Simulation summary

A (100) slab of monoclinic NaNiO2 (7.5 Å slab) was studied in r2SCAN, where its net magnetization equals 0.25 μB/atom.